Simulation summary

r²SCAN+rVV10 run on ordered W0.5Mo0.5S2 (space group P-3m1) finished: average vibrational frequency of the tungsten atoms = 177 cm^-1, average vibrational frequency of the molybdenum atoms = 247 cm^-1, average vibrational frequency of the sulfur atoms = 330 cm^-1
r2SCAN run on TlAs2O6 (space group P-31m) finished: average vibrational frequency of the thallium atoms = 75 cm^-1, average vibrational frequency of the arsenic atoms = 310 cm^-1, average vibrational frequency of the oxygen atoms = 501 cm^-1
r2SCAN run on AgCrZrS4 (space group Imma) finished: average vibrational frequency of the silver atoms = 87 cm^-1, average vibrational frequency of the chromium atoms = 212 cm^-1, average vibrational frequency of the zirconium atoms = 135 cm^-1, average vibrational frequency of the sulfur atoms = 257 cm^-1
r2SCAN run on BaGa2O4 (space group Ama2) finished: average vibrational frequency of the barium atoms = 94 cm^-1, average vibrational frequency of the gallium atoms = 255 cm^-1, average vibrational frequency of the oxygen atoms = 429 cm^-1
r2SCAN run on SmOF (space group Pnma) finished: average vibrational frequency of the samarium atoms = 148 cm^-1, average vibrational frequency of the oxygen atoms = 439 cm^-1, average vibrational frequency of the fluorine atoms = 233 cm^-1
r2SCAN run on NaSr3SbO6 (space group R-3c) finished: average vibrational frequency of the sodium atoms = 229 cm^-1, average vibrational frequency of the strontium atoms = 144 cm^-1, average vibrational frequency of the antimony atoms = 244 cm^-1, average vibrational frequency of the oxygen atoms = 388 cm^-1
r2SCAN run on CaMg2CrN4 (space group Pmn2_1) finished: average vibrational frequency of the calcium atoms = 216 cm^-1, average vibrational frequency of the magnesium atoms = 317 cm^-1, average vibrational frequency of the chromium atoms = 410 cm^-1, average vibrational frequency of the nitrogen atoms = 519 cm^-1
r²SCAN+U+rVV10 run on NiHfCl6 (space group P-31c) finished: average vibrational frequency of the nickel atoms = 162 cm^-1, average vibrational frequency of the hafnium atoms = 118 cm^-1, average vibrational frequency of the chlorine atoms = 193 cm^-1
r2SCAN run on GdPd2Si2 (space group I4/mmm) finished: average vibrational frequency of the gadolinium atoms = 100 cm^-1, average vibrational frequency of the palladium atoms = 126 cm^-1, average vibrational frequency of the silicon atoms = 294 cm^-1
r2SCAN run on Ba2MgF6 (space group P-3m1) finished: average vibrational frequency of the barium atoms = 103 cm^-1, average vibrational frequency of the magnesium atoms = 362 cm^-1, average vibrational frequency of the fluorine atoms = 253 cm^-1
r2SCAN run on MoSBr (space group F-43m) finished: average vibrational frequency of the molybdenum atoms = 235 cm^-1, average vibrational frequency of the sulfur atoms = 325 cm^-1, average vibrational frequency of the bromine atoms = 134 cm^-1
r2SCAN run on Li5TcO6 (space group C2/m) finished: average vibrational frequency of the lithium atoms = 361 cm^-1, average vibrational frequency of the technetium atoms = 269 cm^-1, average vibrational frequency of the oxygen atoms = 440 cm^-1